[r2SCAN] lithium ruthenium oxide LiRuO2 (#58): magnetisation = 0.057 T, spin polarisation at Fermi level = -5 %
[r2SCAN+rVV10] C12H9Cl2CuN3S (#9): magnetisation = 0.038 T
[r2SCAN] gadolinium yttrium oxide Gd5Y3O12 (#24): magnetisation = 0.26 T
[r2SCAN] strontium copper magnesium fluoride SrCuMgF6 (#163): magnetisation = 0.094 T
[r2SCAN] Hf2CoNi (Fm-3m): magnetisation = 0.073 T, spin polarisation at Fermi level = 6 %
[r2SCAN] VCoPt2 intermetallic (#123): magnetisation = 0.025 T, spin polarisation at Fermi level = 79 %
[r2SCAN+rVV10] barium indium oxide Ba4InO (#63): magnetisation = 0.056 T, spin polarisation at Fermi level = 66 %
[r2SCAN] Fe2NiPt8 intermetallic (#12): magnetisation = 0.75 T, spin polarisation at Fermi level = -32 %